First-principles data

Task: estimate the ωB97M-V without VV10//ωB97X-D3(BJ) result for gaseous Re(O)Me (name: methyloxorhenium).
Answer: dipole moment 2.73 D

Q: What does ωB97X-D3(BJ) give for gaseous Rh(EtCp)(SiH3)2(CO)?
A: The dipole moment is 3.89 D.